Calculated properties

Formula & Case & Functional & Remark & Result \\
\hline
zinc blende AlN with Zn on 8.33% of the cation sites and Ge on 8.33% of the cation sites & stress-free, one quasi-random Al40Zn4Ge4N48 cell & HSE06 on r2SCAN+rVV10 geometries & this method missed its lab check & theoretical energy band gap (counting any defect levels) 3.42 eV \\
polar orthorhombic Hf0.5Zr0.5O2 (space group Pca2_1) with 3.12% of the cations replaced by Sc and 1.56% of the anions replaced by H & zero external stress, one special quasi-random Zr16Hf15ScO63H cell, domain-wall-free switching with interchange of the spacer and polar layers & HSE06 on r2SCAN+rVV10 geometries & another path to the same state is lower & theoretical energy band gap (at the transition state) 5.95 eV \\
α-In2Se3-type monolayer of Al2S2Se (S-Al-Se-Al-S from the bottom) & relaxed from a polar starting structure with the fourfold-coordinated metal at the bottom and the sixfold-coordinated one on top & r2SCAN+rVV10 & not checked against measurements; another form is lower than the polar one & theoretical energy band gap 1.78 eV \\
(111)-stacked superlattice of MgO and ZnO, both in the sodium chloride structure & periodic 1/1 stack of cation planes, vanishing stress tensor, sp. gr. R-3m & DD-PBE0 on r2SCAN+rVV10 geometries & not checked against measurements & theoretical energy band gap 5.28 eV \\
polar orthorhombic (Pca21) ZrO2 with Si on 3.12% of the cation sites and Ti on 3.12% of the cation sites & stress-free, one quasi-random Zr30SiTiO64 cell, uniform polarization reversal with the polar and spacer layers swapping roles & HSE06 on r2SCAN+rVV10 geometries & the polar phase is strongly distorted & theoretical energy band gap (at the transition state) 4.96 eV \\
rock salt ZnO with Li on 25% of the cation sites and In on 25% of the cation sites & stress-free, one quasi-random Zn24Li12In12O48 cell & r²SCAN & the same calculation in HSE06 missed its lab check & theoretical energy band gap (counting any defect levels) 1.86 eV \\
polar orthorhombic (Pca21) ZrO2 with uncompensated vacancies on 3.12% of the O sites & (111) film at +2% biaxial strain, Zr32O62 cell, uniform polarization reversal with oxygen crossing the cation planes, through Pbcm & HSE06 on r2SCAN+rVV10 geometries & - & theoretical energy band gap (at the transition state) 2.50 eV \\
GaN (wurtzite), Ca content 25% and Nb content 12.5% of cation sites & no applied stress, one SQS realization with cell contents Ga30Ca12Nb6N48 & HSE06 & this method missed its lab check & theoretical energy band gap (counting any defect levels) 2.42 eV \\